Simulation summary

[HSE06 on r2SCAN geometries] amorphous In-Zn oxide (In:Zn = 5:1), O atom (bonded to 4 In at 2.16 to 2.45 Å), defect-free, quenched sample 3 (remark: such values missed their lab check; a learned potential made the glass): ¹⁷O NMR quadrupolar coupling parameter C_Q = 3.61 MHz
[HSE06 on r2SCAN geometries] amorphous Ga-Zn oxide (Ga:Zn = 5:1), O atom (bonded to 3 Ga at 1.80 to 1.91 Å), defect-free, quenched sample 3 (remark: such values missed their lab check; a learned potential made the glass): ¹⁷O NMR quadrupolar coupling parameter C_Q = 5.54 MHz
[r2SCAN] amorphous multicomponent oxide with In, Ga and Zn cations in a mole ratio of 3:1:1, O atom (bonded to 1 In and 2 Ga; to 2 In and 2 Ga without the defect; 3.63 Å from the defect) at an O vacancy (charge 0; the missing O was bonded to 4 In; nearest metals In at 1.8 Å, In at 1.9 Å, In at 2.3 Å, In at 2.8 Å and Zn at 3.8 Å) (remark: such values missed their lab check; a learned potential made the glass; the structure isn't a minimum in HSE06; includes a lasting rearrangement of the glass; the sign means little, as η is near 1): ¹⁷O NMR quadrupolar coupling parameter C_Q = -3.64 MHz, electric field gradient asymmetry parameter = 0.98
[r2SCAN] amorphous multicomponent oxide with In, Ga and Zn cations in a mole ratio of 3:2:1, O atom (bonded to 2 In and 2 Zn at 1.88 to 2.48 Å), melt-quench model no. 5, without defects (remark: such values missed their lab check; a learned potential made the glass; the sign means little, as η is near 1): ¹⁷O NMR quadrupolar coupling parameter C_Q = -1.49 MHz, electric field gradient asymmetry parameter = 0.97
[r2SCAN] amorphous In-Ga-Zn oxide (In:Ga:Zn = 1:4:1), O atom (bonded to 3 Ga at 1.85 to 1.97 Å), defect-free, quenched sample 7 (remark: such values missed their lab check; a learned potential made the glass): ¹⁷O NMR quadrupolar coupling parameter C_Q = 6.26 MHz, electric field gradient asymmetry parameter = 0.25
[LAK on r2SCAN geometries] amorphous ternary oxide containing gallium and zinc in a mole ratio of 2 to 1, O atom (bonded to 2 Ga and 2 Zn; to 2 Ga and 1 Zn without the defect; 2.60 Å from the defect) at an O vacancy holding one H (charge -1; as H on metal; the missing O was bonded to 2 Ga and 1 Zn; nearest metals Ga at 1.4 Å, Zn at 1.8 Å, Ga at 2.2 Å, Ga at 3.1 Å and Ga at 3.2 Å) (remark: such values missed their lab check; a learned potential made the glass; metals trap two of the electrons): ¹⁷O NMR quadrupolar coupling parameter C_Q = 3.25 MHz
[HSE06 on r2SCAN geometries] amorphous ternary oxide containing indium and gallium in a mole ratio of 1 to 1, O atom (bonded to 1 In and 2 Ga; 2.48 Å from the defect) at an O vacancy (charge 0; the missing O was bonded to 3 In and 1 Ga; nearest metals In at 1.7 Å, Ga at 1.8 Å, In at 2.2 Å, In at 2.6 Å and Ga at 3.0 Å) (remark: such values missed their lab check; a learned potential made the glass): ¹⁷O NMR quadrupolar coupling parameter C_Q = 5.95 MHz
[LAK on r2SCAN geometries] amorphous ternary oxide containing indium and gallium in a mole ratio of 3 to 1, O atom (bonded to 2 In and 1 Ga; 3.16 Å from the defect) at interstitial H (charge -1; as H on metal; nearest metals In at 1.8 Å, In at 2.3 Å, Ga at 2.4 Å, Ga at 2.6 Å and Ga at 2.9 Å) (remark: such values missed their lab check; a learned potential made the glass; it may ionize in a larger cell; usually not the lowest form at this charge): ¹⁷O NMR quadrupolar coupling parameter C_Q = 4.39 MHz
[r2SCAN] amorphous ternary oxide containing gallium and zinc in a mole ratio of 1 to 1, O atom (bonded to 3 Ga and 1 Zn; 2.93 Å from the defect) at an O vacancy holding one H (charge +1; as H on metal; the missing O was bonded to 2 Ga and 1 Zn; nearest metals Ga at 1.8 Å, Ga at 2.7 Å, Zn at 3.0 Å, Zn at 3.5 Å and Ga at 3.6 Å) (remark: such values missed their lab check; a learned potential made the glass): ¹⁷O NMR quadrupolar coupling parameter C_Q = 3.27 MHz, electric field gradient asymmetry parameter = 0.78
[r2SCAN] am-In2O3, O atom (bonded to 4 In at 2.09 to 2.22 Å), melt-quench model no. 5, without defects (remark: such values missed their lab check; a learned potential made the glass): ¹⁷O NMR quadrupolar coupling parameter C_Q = -0.90 MHz, electric field gradient asymmetry parameter = 0.80
[HSE06 on r2SCAN geometries] amorphous multicomponent oxide with In, Ga and Zn cations in a mole ratio of 2:1:3, O atom (bonded to 2 In and 2 Zn; 3.76 Å from the defect) at an O vacancy (charge +2; the missing O was bonded to 1 In, 1 Ga and 2 Zn; nearest metals Zn at 2.2 Å, Ga at 2.3 Å, Zn at 2.4 Å, In at 2.6 Å and Zn at 3.4 Å) (remark: such values missed their lab check; a learned potential made the glass): ¹⁷O NMR quadrupolar coupling parameter C_Q = -3.33 MHz
[HSE06 on r2SCAN geometries] amorphous ternary oxide containing indium and zinc in a mole ratio of 1 to 5, O atom (of a hydroxyl; neighbours Zn at 1.94 Å (which has 4 O), In at 2.02 Å (4 O); H at 1.025 Å; 1.02 Å from the defect) at an O vacancy holding two H (charge +2; as one H on metal and a hydroxyl; the missing O was bonded to 2 In and 2 Zn; nearest metals Zn at 1.9 Å, Zn at 1.9 Å, In at 2.6 Å, In at 2.9 Å and Zn at 3.3 Å) (remark: such values missed their lab check; a learned potential made the glass): ¹⁷O NMR quadrupolar coupling parameter C_Q = 7.27 MHz, electric field gradient asymmetry parameter = 0.29
[r2SCAN] amorphous multicomponent oxide with In, Ga and Zn cations in a mole ratio of 1:1:4, O atom (bonded to 1 Ga and 2 Zn at 1.85 to 1.93 Å), melt-quench model no. 5, without defects (remark: such values missed their lab check; a learned potential made the glass): ¹⁷O NMR quadrupolar coupling parameter C_Q = 4.18 MHz, electric field gradient asymmetry parameter = 0.68
[LAK on r2SCAN geometries] amorphous ternary oxide containing indium and zinc in a mole ratio of 1 to 2, O atom (bonded to 3 In and 1 Zn; 2.70 Å from the defect) at an O vacancy holding one H (charge +1; as H on metal; the missing O was bonded to 5 Zn; nearest metals Zn at 1.9 Å, Zn at 2.0 Å, Zn at 2.1 Å, Zn at 2.4 Å and Zn at 2.5 Å) (remark: such values missed their lab check; a learned potential made the glass): ¹⁷O NMR quadrupolar coupling parameter C_Q = 2.12 MHz
[r2SCAN] amorphous Ga-Zn oxide (Ga:Zn = 1:5), O atom (bonded to 4 Zn at 1.90 to 2.06 Å), defect-free, quenched sample 3 (remark: such values missed their lab check; a learned potential made the glass): ¹⁷O NMR quadrupolar coupling parameter C_Q = 2.23 MHz, electric field gradient asymmetry parameter = 0.55
[HSE06 on r2SCAN geometries] amorphous multicomponent oxide with In, Ga and Zn cations in a mole ratio of 1:3:6, O atom (bonded to 2 Ga and 1 Zn; 3.32 Å from the defect) at two interstitial H from a split H2 (charge 0; as one H on metal and a hydroxyl; the metals nearest to either H are Zn at 1.7 Å, Zn at 1.8 Å, Ga at 2.3 Å, Zn at 2.5 Å and In at 2.7 Å) (remark: such values missed their lab check; a learned potential made the glass): ¹⁷O NMR quadrupolar coupling parameter C_Q = 5.64 MHz
[LAK on r2SCAN geometries] amorphous In-Ga-Zn oxide (In:Ga:Zn = 2:3:1), O atom (neighbours Ga at 1.99 Å (which has 5 O), Ga at 2.04 Å (5 O), In at 2.13 Å (4 O), In at 2.20 Å (6 O); 2.48 Å from the defect) at interstitial H (charge -1; as H on metal; nearest metals Ga at 1.7 Å, In at 1.9 Å, Ga at 2.8 Å, Ga at 3.0 Å and Ga at 3.0 Å) (remark: such values missed their lab check; a learned potential made the glass; usually not the lowest form at this charge): ¹⁷O NMR quadrupolar coupling parameter C_Q = 2.11 MHz, electric field gradient asymmetry parameter = 0.81
[LAK on r2SCAN geometries] am-InGaZnO4, O atom (bonded to 3 Ga and 1 Zn; 2.43 Å from the defect) at an O vacancy holding one H (charge -1; as H on metal; the missing O was bonded to 2 In and 1 Zn; nearest metals In at 1.8 Å, In at 1.9 Å, Zn at 2.2 Å, Ga at 2.8 Å and Ga at 3.0 Å) (remark: such values missed their lab check; a learned potential made the glass; the structure isn't a minimum in HSE06; it may ionize in a larger cell; metals trap two of the electrons, and in HSE06 such forms are almost never as stable as charge +1): ¹⁷O NMR quadrupolar coupling parameter C_Q = 3.54 MHz
[r2SCAN] amorphous ternary oxide containing indium and zinc in a mole ratio of 2 to 1, O atom (bonded to 3 In and 1 Zn at 1.98 to 2.30 Å) (the higher in coupling of 2 such), melt-quench model no. 6, without defects (remark: such values missed their lab check; a learned potential made the glass): ¹⁷O NMR quadrupolar coupling parameter C_Q = 2.03 MHz, electric field gradient asymmetry parameter = 0.80
[LAK on r2SCAN geometries] amorphous multicomponent oxide with In, Ga and Zn cations in a mole ratio of 1:2:1, O atom (bonded to 3 Ga and 1 Zn; 3.06 Å from the defect) at an O vacancy (charge +2; the missing O was bonded to 2 Ga and 1 Zn; nearest metals Ga at 2.5 Å, Zn at 2.7 Å, Ga at 2.7 Å, Ga at 2.9 Å and Ga at 3.1 Å) (remark: such values missed their lab check; a learned potential made the glass): ¹⁷O NMR quadrupolar coupling parameter C_Q = 3.00 MHz
[r2SCAN] amorphous In-Ga-Zn oxide (In:Ga:Zn = 1:1:2), O atom (bonded to 1 In and 2 Zn; 2.83 Å from the defect) at an O vacancy holding one H (charge +1; as H on metal; the missing O was bonded to 2 Ga and 1 Zn; nearest metals Ga at 1.7 Å, Zn at 2.1 Å, Ga at 2.4 Å, Zn at 3.5 Å and Zn at 3.6 Å) (remark: such values missed their lab check; a learned potential made the glass): ¹⁷O NMR quadrupolar coupling parameter C_Q = 3.48 MHz, electric field gradient asymmetry parameter = 0.47
[HSE06 on r2SCAN geometries] amorphous ternary oxide containing gallium and zinc in a mole ratio of 1 to 2, O atom (bonded to 1 Ga and 2 Zn; 2.66 Å from the defect) at interstitial H (charge -1; as H on metal; nearest metals Ga at 1.6 Å, Zn at 1.7 Å, Zn at 2.8 Å, Ga at 3.1 Å and Zn at 3.4 Å) (remark: such values missed their lab check; a learned potential made the glass; usually not the lowest form at this charge; includes a lasting rearrangement of the glass): ¹⁷O NMR quadrupolar coupling parameter C_Q = 5.09 MHz
[r2SCAN] amorphous multicomponent oxide with In, Ga and Zn cations in a mole ratio of 2:1:1, O atom (bonded to 2 In and 1 Ga; 3.70 Å from the defect) at interstitial H (charge -1; as H on metal; nearest metals In at 1.8 Å, In at 1.9 Å, Zn at 2.7 Å, Zn at 3.0 Å and In at 3.2 Å) (remark: such values missed their lab check; a learned potential made the glass; usually not the lowest form at this charge): ¹⁷O NMR quadrupolar coupling parameter C_Q = 3.65 MHz, electric field gradient asymmetry parameter = 0.60
[LAK on r2SCAN geometries] amorphous ternary oxide containing indium and gallium in a mole ratio of 1 to 5, O atom (bonded to 3 Ga; 3.87 Å from the defect) at an O vacancy with one H 2.2 Å away (charge -1; as H on metal; the missing O was bonded to 3 Ga; the metals nearest to the vacant site are Ga at 1.5 Å, Ga at 1.6 Å, Ga at 2.2 Å, In at 3.2 Å and Ga at 3.4 Å) (remark: such values missed their lab check; a learned potential made the glass; metals trap two of the electrons, and in HSE06 such forms are almost never as stable as charge +1): ¹⁷O NMR quadrupolar coupling parameter C_Q = 5.44 MHz
[HSE06 on r2SCAN geometries] amorphous In-Ga oxide (In:Ga = 2:1), O atom (bonded to 3 In and 1 Ga at 2.04 to 2.34 Å), defect-free, quenched sample 5 (remark: such values missed their lab check; a learned potential made the glass): ¹⁷O NMR quadrupolar coupling parameter C_Q = 3.05 MHz
[HSE06 on r2SCAN geometries] amorphous ternary oxide containing indium and zinc in a mole ratio of 1 to 3, O atom (bonded to 5 Zn; to 4 Zn without the defect; 3.86 Å from the defect) at an O vacancy (charge +2; the missing O was bonded to 1 In and 3 Zn; nearest metals Zn at 2.1 Å, Zn at 2.1 Å, In at 2.5 Å, Zn at 2.8 Å and In at 3.3 Å) (remark: such values missed their lab check; a learned potential made the glass): ¹⁷O NMR quadrupolar coupling parameter C_Q = 2.60 MHz
[HSE06 on r2SCAN geometries] amorphous ternary oxide containing indium and gallium in a mole ratio of 1 to 2, O atom (bonded to 3 Ga; 2.48 Å from the defect) at an O vacancy holding one H (charge -1; as H on metal; the missing O was bonded to 3 Ga; nearest metals Ga at 1.9 Å, Ga at 2.2 Å, Ga at 2.5 Å, Ga at 2.5 Å and Ga at 2.9 Å) (remark: such values missed their lab check; a learned potential made the glass; metals trap two of the electrons, and in HSE06 such forms are almost never as stable as charge +1; includes a lasting rearrangement of the glass): ¹⁷O NMR quadrupolar coupling parameter C_Q = 6.26 MHz
[HSE06 on r2SCAN geometries] amorphous In-Ga-Zn oxide (In:Ga:Zn = 4:2:3), O atom (bonded to 3 In and 1 Zn; 2.56 Å from the defect) at an O vacancy with one H 2.2 Å away (charge -1; as H on metal; the missing O was bonded to 1 In, 1 Ga and 2 Zn; the metals nearest to the vacant site are Zn at 1.4 Å, Ga at 1.5 Å, Zn at 2.0 Å, In at 2.4 Å and Zn at 3.4 Å) (remark: such values missed their lab check; a learned potential made the glass; it may ionize in a larger cell; metals trap two of the electrons, and in HSE06 such forms are almost never as stable as charge +1): ¹⁷O NMR quadrupolar coupling parameter C_Q = -3.43 MHz
[HSE06 on r2SCAN geometries] amorphous In-Ga-Zn oxide (In:Ga:Zn = 10:1:1), O atom (bonded to 1 In and 2 Ga; 2.76 Å from the defect) at an O vacancy holding one H (charge +1; as H on metal; the missing O was bonded to 2 Ga and 1 Zn; nearest metals Ga at 1.8 Å, Zn at 1.9 Å, Ga at 2.8 Å, Ga at 3.2 Å and In at 3.5 Å) (remark: such values missed their lab check; a learned potential made the glass): ¹⁷O NMR quadrupolar coupling parameter C_Q = 6.63 MHz
[r2SCAN] amorphous ternary oxide containing indium and zinc in a mole ratio of 1 to 1, O atom (bonded to 3 In and 1 Zn at 1.99 to 2.38 Å), melt-quench model no. 7, without defects (remark: such values missed their lab check; a learned potential made the glass; the sign means little, as η is near 1): ¹⁷O NMR quadrupolar coupling parameter C_Q = 2.04 MHz, electric field gradient asymmetry parameter = 1
[r2SCAN] am-Ga2O3, O atom (bonded to 3 Ga at 1.87 to 1.91 Å) (the higher in coupling of 2 such), melt-quench model no. 5, without defects (remark: such values missed their lab check; a learned potential made the glass): ¹⁷O NMR quadrupolar coupling parameter C_Q = 5.82 MHz, electric field gradient asymmetry parameter = 0.16
[r2SCAN] amorphous In-Ga-Zn oxide (In:Ga:Zn = 5:1:3), O atom (bonded to 4 In; 3.72 Å from the defect) at interstitial H (charge -1; as H on metal; nearest metals In at 1.8 Å, In at 2.0 Å, Zn at 2.5 Å, Zn at 2.7 Å and In at 2.9 Å) (remark: such values missed their lab check; a learned potential made the glass; usually not the lowest form at this charge): ¹⁷O NMR quadrupolar coupling parameter C_Q = -2.67 MHz, electric field gradient asymmetry parameter = 0.73